1. amorphous InGaZnO4 (cooled at 270 K/ps), O atom (bonded to 1 In, 1 Ga and 1 Zn; 1.74 Å from the defect) at interstitial H (charge +1; as a hydroxyl; nearest metals Ga at 2.3 Å, Ga at 2.7 Å, Zn at 2.7 Å, In at 2.8 Å and Zn at 3.0 Å): DFT (r2SCAN) (remark: such values missed their lab check; a learned potential made the glass) C_Q (e²qQ/h) of ¹⁷O -4.02 MHz, EFG tensor asymmetry 0.83